First-principles data

With r²SCAN+D3(BJ), we obtain for a neutral At monovacancy (V<sub>At</sub>) (1-fold site) in triclinic At<sub>4</sub>Hf (P-1, triclinic) (30-atom simulation cell) a total magnetic moment per cell of 1 μ_B and a highest spin moment of any atom of 0.323 μ_B.
Calculations on tetragonal Al<sub>4</sub>Mn<sub>5</sub>Ta (P4/mmm, tetragonal) with MACE-MPA-0 (machine-learned potential) (remark: without LO-TO splitting) yield a maximum zone-center phonon frequency (no LO-TO splitting) of 286 cm^-1.
With optB88-vdW, we obtain for a (110)-oriented monoclinic NbTaTi<sub>3</sub> surface (C2/m, monoclinic) (12.8 Å thin film) (remark: doubtful: it includes the strain energy of another functional's geometry) a surface energy σ of 2.19 J/m².
Calculations on a substitutional Na impurity at the Ti site (Na<sub>Ti</sub>) in gamma-titanium aluminide (P4/mmm, tetragonal) (1 out of 16) with HSE yield an electronic density of states near the Fermi level (within about 0.4 eV) of 0.585 states/eV per atom.